optB86b-vdW gives ZnSnS in P2_1/m a density of states within about 0.2 eV of the Fermi level of 0.208 states/eV per atom.